SnSi6Ge7 (space group Cm), C substituting for Ge (site 7 of 7), 1 in 21 / r²SCAN / unit-cell edge length a 17.15 angstrom / lattice constant b 3.935 angstrom / c 9.630 angstrom / doped-site bond distance d_avg, averaged over the 4 nearest neighbours 2.011 angstrom / ΔV_atom/V_atom -3.158 %
CsKAgSb(110) slab (space group #40), thickness t = 10.2 Å / PBEsol / surface energy 0.4 J/m²